a-InGaZnO4 obtained at a quenching rate of 3 K ps⁻¹, Ga atom (neighbours O at 1.81, 1.86, 1.88 and 1.90 Å; H at 2.10 Å; nearest metal Zn at 2.97 Å; 2.1 Å from the defect) at interstitial H (charge 0; as H on metal; nearest metals Zn at 1.7 Å, Ga at 2.1 Å, Zn at 2.8 Å, Ga at 3.2 Å and In at 3.4 Å) by LAK on r²SCAN geometries (remark: a learned potential made the glass; this form is never the stable one in HSE06) → s-channel spin population in the atom's projector augmented-wave sphere -0.006 electrons, p-orbital spin population in the atom's PAW sphere -0.007 electrons, spin-up minus spin-down d occupation in the atom's PAW sphere 0.005 electrons
In-Ga-Zn oxide (amorphous, 1:2:1 metal atomic ratio), In atom (neighbours O at 2.06, 2.09, 2.10, 2.13, 2.30 and 2.62 Å; nearest metal Ga at 2.95 Å; 4.78 Å from the defect) at an O vacancy (charge +1; the missing O was bonded to 1 In, 2 Ga and 1 Zn; nearest metals Ga at 1.8 Å, In at 1.9 Å, Ga at 2.1 Å, Zn at 2.5 Å and Zn at 3.5 Å) by LAK on r²SCAN geometries (remark: a learned potential made the glass; this form is never the stable one in HSE06) → s-channel spin population in the atom's projector augmented-wave sphere 0.001 electrons, p-orbital spin population in the atom's PAW sphere 0.001 electrons, spin-up minus spin-down d occupation in the atom's PAW sphere 0.000 electrons